DFT results

When GaAlInP3 in P3m1 (P3m1 order with 50% unlike pairs) is calculated with DFT-PBEsol, the theoretical density is 3.852 g/cm3, the mean nearest-neighbour (NN) spacing is 2.389 Å, the unit-cell edge length a is 7.916 Å and the c is 9.673 Å. We ran DFT-PBEsol on WCrN2 in P3m1 and found that its V/N is 11 Å³/atom.